DFT results

Crystal	Space group	System	Functional	Remark	Energy of defect formation with the Fermi level at the gap centre [eV]
hexagonal Ba3IrC3N3	P6_3/m, #176	O atom occupying a N lattice site (O_N), in the growth that favours it most	r2SCAN with HSE06 band edges	further charges may be stable	1.86
4H-AlN	-	Al antisite on the N site (Al_N), site 2a at 0 0 0.31, in the growth that favours it most	r2SCAN with HSE06 band edges	further charges may be stable	7.01
orthorhombic Sn3CdCs2Se8	P2_12_12_1, #19	In atom occupying a Cd lattice site (In_Cd), in the growth that favours it most	r2SCAN+rVV10 with HSE06 band edges	further charges may be stable	-0.29
orthorhombic Ta3N5	Cmcm, #63	Y atom occupying a Ta lattice site (Y_Ta), site 4c at 0 0.2 0.25, in equilibrium with the phases into which the crystal would decompose	r2SCAN with HSE06 band edges	further charges may be stable	2.88